Simulation summary

Crystal & Case & Functional & Remark & Core-level Ag 3d5/2 binding energy (from the Fermi level, calibrated to one measured line) [eV] & Core-level Ag 3d5/2 binding-energy shift (relative to the substrate's own line) [eV] \\
\hline
adsorbate-free Ag (111) facet & surface Ag atom (bonded to 9 Ag, and to C of the adsorbate; 0.2 Å above the adsorbate-free surface's top heavy atom) beside the adsorbed product of the step AlMe3 → AlMe2* + Me*, surface coverage 0.87 nm⁻² & PBEsol ΔSCF on r²SCAN+rVV10 geometries & its lab check passed, but had no case like this; the product may have lower forms & 368.18 & -0.14 \\